At the PBEsol+U+V (U and V by linear response) level, Mg<sub>8</sub>Mo<sub>16</sub>O<sub>31</sub>N (P1) (element: Mo) shows a highest PBEsol+U+V on-site magnetic moment of 1.73 μB.
According to PBEsol+U+V (U and V by linear response), gallium vanadate (I-4) (element: V) has a highest PBEsol+U+V on-site magnetic moment of 0.00 μB.
At the PBEsol+U+V (U and V by linear response) level, Al2WO6 (Pbcn) (element: W) shows a highest PBEsol+U+V on-site magnetic moment of 0.00 μB.
According to PBEsol+U+V (U and V by linear response), Mn<sub>2</sub>GeO<sub>6</sub> (P4<sub>2</sub>/mnm) (element: Mn) has a highest PBEsol+U+V on-site magnetic moment of 2.70 μB.